Computed values

## Al8P7As (space group Fmm2)
GFN1-xTB (tight binding) results
volume: 21.5 Å³/atom

## Ag₂Hg₇ (space group P3̄1m)
HSE06 results
density of states within about 0.2 eV of the Fermi level: 0.282 states/eV per atom